Computed values

* (1 1 0)-oriented cubic ordered ZnSe0.75S0.25 surface [P-43m, cubic]: r2SCAN meta-GGA surface energy 0.45 J m⁻²
* (1 0 1)-oriented tetragonal Ti5VRh6 surface [P4/mmm, tetragonal]: r2SCAN meta-GGA surface energy 2.17 J m⁻²
* (0001)-oriented rhombohedral tetraarsenic trisulfide surface [R-3m, rhombohedral]: r2SCAN+rVV10 (remark: perhaps lowered by a distortion) surface energy 0.36 J m⁻²
* (1 0 0)-oriented tetragonal NiIr14 surface [P42/mnm, tetragonal], no spin: r2SCAN meta-GGA (remark: perhaps lowered by a distortion) surface energy 2.03 J m⁻²
* (1 2 2)-oriented orthorhombic Pb5Bi3 surface [Amm2, orthorhombic]: r2SCAN+rVV10 surface energy 0.41 J m⁻²
* (3 1 -1)-oriented monoclinic Ba2LaAg5Se6 surface [C2/m, monoclinic]: r2SCAN+rVV10 surface energy 0.56 J m⁻²
* (1 1 1)-oriented tetragonal Y4Co3Ga16 surface [P4/mmm, tetragonal], no spin: r2SCAN meta-GGA surface energy 1.31 J m⁻²
* (1 0 0)-oriented orthorhombic calcium zirconium oxide surface: r2SCAN meta-GGA surface energy 1.38 J m⁻²
* (1 1 2)-oriented monoclinic arsenic(II) sulfide surface [C2/c, monoclinic]: r2SCAN+rVV10 surface energy 0.18 J m⁻²
* Mg16Hf7ZrO32 [C2/m], (001) surface: r2SCAN meta-GGA surface energy 0.83 J m⁻²
* (0 1 0)-oriented orthorhombic MgAl2SiN4 surface [Pmn21, orthorhombic]: r2SCAN meta-GGA surface energy 2.14 J m⁻²
* Na3MoO4 [Pmn21], (010) surface: r2SCAN+U+rVV10 surface energy 0.40 J m⁻²